Simulation summary

## H interstitial near the interface of SiO2 and Si0.5Ge0.5(001) strained to Si, 0.4 Å from interface 2 in a-SiO2, bonded to 1 Si for q = +1 and to 1 Si for q = -1
HSE06 results
remark: one site in one model; includes a wider rearrangement of the stack; its rebonding leaves an atom further out short of a bond; its depth differs with its charge; this method missed its lab check
(+1/0) charge transition level above the VBM of Si0.5Ge0.5: 0.29 eV
thermodynamic transition level (+1/0), energy below the conduction band edge of Si0.5Ge0.5: 0.45 eV
(+1/0) charge transition level above the VBM of amorphous SiO2: 4.94 eV
thermodynamic transition level (+1/0), energy below the conduction band minimum of amorphous SiO2: 2.53 eV